DFT results

Crystal	Symmetry	Case	Theory	Remark	Result
TaH3Cp2 adsorbed on Si-terminated TaSi2(10-12)	-	-	r2SCAN+rVV10//rev-vdW-DF2	the same calculation in rev-vdW-DF2 missed its lab check	adsorption energy (negative if bound) -1.54 eV; formation energy (against Ta(s), CH4(g) and H2(g)) 10.60 eV
first transition state in the aqueous cleavage of the Si-N bond of Si(NHSiH3)2(OH)-NHSiH3 (a cluster model of silicon nitride) by water (helped by NH4⁺)	-	3 further explicit waters, etchant at 1 mol/L, associative path; at this point: Si-O forms and H transfer	ωB97M-V/SMD//B3LYP-D4	-	Si-N Wiberg bond order (bond to the leaving group) 0.77; intrinsic atomic orbital charge on the central Si 1.78 e; intrinsic atomic orbital charge on the leaving N -1.20 e; Si-O Wiberg bond order (forming bond) 0.18
α-quartz GeO2	P3121	N on O's site, charge 0, spin 1/2, about C1 symmetry, nucleus: O with 2 Ge at 1.74 Å, 2.96 Å from the atom with the most spin	HSE06	-	isotropic ¹⁷O hyperfine coupling a -3.77 MHz; axial ¹⁷O hyperfine coupling b (A∥ = a + 2b) -1.26 MHz; quadrupole coupling eQVzz/h of ¹⁷O -7.66 MHz; field-gradient asymmetry η 0.55; net spin on the atom (in its Voronoi cell) 0.006 electrons; net p spin on the atom (in its PAW sphere) 0.005 electrons
an isolated pair of neutral Kr and Ta atoms	-	lowest electronic state found, relative to the separate atoms	scalar-relativistic PBE0	not checked against measurements	interaction energy (0.8 Å apart) 545.8 eV; interaction energy (0.9 Å apart) 340.8 eV; interaction energy (1 Å apart) 218.4 eV